Calculated properties

At the DD-PBE0 on HSE06 geometries level, Ir on Al's site in wurtzite AlN (P63mc) (charge -2, spin 1, about C3v symmetry, nucleus: Al with 4 N at 1.82 to 1.91 Å, 3.48 Å from the atom with the most spin, mean of 3 alike) (remark: the isotropic part lacks core polarization) shows a ²⁷Al Fermi contact coupling A_iso of -2.53 MHz and a ²⁷Al anisotropic hyperfine constant b (A∥ = a + 2b) of 0.32 MHz.